Simulation summary

| Compound | Space group | System | Method | Result |
|---|---|---|---|---|
| BaPt | P63/mmc | - | PBEsol+SOC | T$_c$ (μ* = 0.10) 0.00 K; T$_c$ (μ* = 0.16) 0.00 K |
| BaAgF5 | P-1 | holes | HSE06+SOC | Seebeck coefficient α for a doping density of 1e+18/cm³ at 300 K 746 μV/K; Seebeck coefficient α for a doping density of 1e+19/cm³ at 300 K 547 μV/K; Seebeck coefficient α for a doping density of 1e+20/cm³ at 300 K 349 μV/K; Seebeck coefficient α for a doping density of 1e+21/cm³ at 300 K 152 μV/K |
| InCr(BO$_3$)$_2$ | R-3 | at T = 300 K | r2SCAN+U | κ$_{lat}$ (a axis) 22 W/(m K); κ$_{lat}$ (b axis) 22 W/(m K); κ$_L$ along c 19 W/(m K) |
| L12-ordered Cu$_3$Ag | - | - | r²SCAN | √⟨u²⟩ per Cartesian component for Cu at 298 K 0.093 angstrom; √⟨u²⟩ per Cartesian component for Ag at 298 K 0.081 angstrom |
| ErBiSe3 | P21/m | - | r²SCAN | fixed-lattice dE_VBM/dT at 300 K 0.15 meV/K; VBM ZPR (fixed lattice) 46 meV; fixed-lattice ΔE$_{VBM}$(300 K) 77 meV |
| BaSc$_2$(P$_2$O$_7$)$_2$ | P-1 | - | r²SCAN | electronic dielectric constant 2.68; ionic contribution to the dielectric constant 5.60; optical index n 1.64; linear birefringence 0.028; optical reflectivity at photon energies below E$_g$ 0.058; electronic polarizability volume 26.0 Å³ per formula unit |
| Ca3PI3 | I4132 | at 600 K | r2SCAN+rVV10 | lattice thermal conductivity κ$_L$ 0.73 W/(m K); lattice contribution to thermal conductivity in the isotopically pure limit 0.78 W/(m K); lattice contribution to the thermal conductivity with 100 nm grains 0.60 W/(m K); phonon thermal diffusivity D$_{ph}$ 0.59 mm²/s; constant-volume volumetric heat capacity ρc_v 1.24 MJ/(m³ K); heat-capacity-weighted anharmonic linewidth-to-frequency ratio in percent 4.5 |
| LaMnGe | P4/nmm | - | PBEsol | electrical resistivity along the a axis at 300 K 120 μΩ-cm; ρ$_c$(300 K) 100 μΩ-cm |